First-principles data

At the r²SCAN level, the (334)[1-10] symmetric tilt GB in C11b-structure WSi2 shows a nearest-neighbour Si–Si spacing (minimum) of 2.37 Å, a closest Si-W approach of 2.40 Å and a nearest-neighbour W–W spacing (minimum) of 2.69 Å.

At the r²SCAN level, an ordered alloy with Mg on 1 of 16 Si sites in Si (silicon) [Fd-3m, cubic] (cell formula Si15Mg, SG F-43m, charge 0, tensile axis [111], other σij = 0) shows a min. Si-Si distance at max. stress (neighbors defined at zero strain) of 2.32 Å, a maximum Si-Si distance at maximum stress among pairs that are neighbors at zero strain of 2.87 Å, a smallest silicon–magnesium separation at maximum stress between atoms that were neighbours at zero strain of 2.62 Å and a largest separation of initially neighbouring silicon and magnesium atoms at the highest stress reached of 2.72 Å.

According to r²SCAN, the (210) twin boundary in C54 TiSi2 (with c the longest axis and a the shortest) has a nearest-neighbour Si–Si spacing (minimum) of 2.41 Å, a closest Si-Ti approach of 2.45 Å and a nearest-neighbour Ti–Ti spacing (minimum) of 2.89 Å.